HISS gives regular O atom near the a-HfO$_{2}$/a-InGa$_{3}$Zn$_{2}$O$_{8}$ interface (4.1 Å into the amorphous InGa3Zn2O8 from interface 1, total charge +1, reaction: O-H → H on another O, sought towards the channel's middle) (remark: one path at one site in one model; not checked against measurements) a forward energy barrier of 0.34 eV, a reverse barrier of 0.15 eV and a ΔE$_{rxn}$ of 0.19 eV.
HSE06 (relaxed in HSE06) gives oxygen vacancy in amorphous InGaZnO$_{4}$ (cooling rate 270 K/ps) (168-atom cell, configuration 4, Fermi energy at the conduction band edge, ½O$_{2}$ reference) (remark: a learned potential made the glass; not checked against measurements; corrected for the glass's own relaxation) a sum of the lowest formation energy and the long-range migration barrier, charge +2 of 3.60 eV.
transition-state theory on r2SCAN+rVV10 gives the reaction HfCpCl3 → Hf(C5H5)Cl2* + Cl* (HfCpCl3 = trichloro(cyclopentadienyl)hafnium) on OH-terminated amorphous TiO$_{2}$ (4.1 OH nm⁻²) (1.46 nm² surface unit cell, gas-phase pressure of 10 Pa) (remark: this method missed its lab check on sticking probabilities; one patch of a glass that a learned potential made; the product can fall back, so it assumes a further step that takes 1 s; the product is barely a minimum; the saddle may be that of another motion) a log10(net TOF / s⁻¹) at 150 °C, without competing reactions of -3.9, a log10(net TOF / s⁻¹) at 250 °C, without competing reactions of -3.1, a log10(net TOF / s⁻¹) at 350 °C, without competing reactions of -4.0 and a log10(net TOF / s⁻¹) at 450 °C, without competing reactions of -5.5.
B3LYP-D4/C-PCM predicts that the second intermediate along the pathway by which HF breaks the Si–O bond of Si(OSiH$_{3}$)$_{2}$(OH)-OH (a cluster representing SiO$_{2}$) in water (3 further explicit waters, etchant at 1 mol/L, associative path; at this point: adduct) has a Si–O(leaving group) distance of 1.860 Å, a new-bond length d(Si–F) of 1.720 Å and an angle between the newly formed bond and the leaving-group bond of 180 °.
DFT-LDA predicts that a 4-layer stack of BN in Ab Bc Ab Bc stacking (bottom-up stacking notation, uppercase anions) (remark: not checked against measurements) has an a (fixed at the monolayer value) of 2.489 Å, an electrostatic potential difference (vacuum above minus vacuum below) of 151.6 mV and an out-of-plane 2D polarisation (positive upwards) of 1.342 pC/m.
optB88-vdW//rev-vdW-DF2 gives the reaction TiCpCl3* + SiH3* → TiCpCl2* + SiH3Cl* on Si-terminated C54-TiSi2(111) (remark: this method puts whole depositions too far uphill; a pose with a barely broken bond is lower) an energy of reaction with all species adsorbed separately of 0.07 eV.
rev-vdW-DF2 predicts that Ir(211): NCCN* → 2 CN* (remark: this method missed its lab check) has an activation energy from the adsorbed reactant of 0.60 eV.
PBEsol ΔSCF on r2SCAN+rVV10 geometries gives a surface O atom (bonded to H and Hf, and to Zr of the adsorbate; 0.1 Å above the adsorbate-free surface's top heavy atom) beside the adsorbed product of the step O-H* + ZrCl4 → O-ZrCl3* + HCl on surface-hydroxylated m-HfO$_{2}$($\bar{1}$11) (2.3 OH_t and 2.3 OH_br per nm²) (0.76 nm⁻² coverage) (remark: its lab check passed, but had no case like this; the product may have lower forms) an O 1s binding energy (referenced to the vacuum level of the adsorbate-free surface, calibrated to one measured line) of 537.12 eV and an O 1s BE shift from the substrate signal of 1.78 eV.